Ta6Mo5Sb [Immm] by r²SCAN → states at Fermi level with spin-orbit coupling 0.44 per eV per atom